HISS predicts that a Ge vacancy with added H near the interface of pseudomorphic Si0.5Ge0.5 on Si(001) (Si₀.₅Ge₀.₅ side of interface 1, d = 3.5 Å) (remark: one site in one model; shallow levels aren't counted) has a stable charge with the Fermi level at the VBM of Si0.5Ge0.5 of 0.00 e and a stable charge with the Fermi level at the CBM of Si0.5Ge0.5 of -2 e.